Calculated properties

r2SCAN+rVV10 run on tetragonal ZrMoNi2Ge4 (#99) finished: formation energy = -0.37 eV per atom
LAK run on InAl5P3Bi3 (P3m1) (remark: doubtful: it includes the strain energy of another functional's geometry) finished: formation energy = -0.13 eV per atom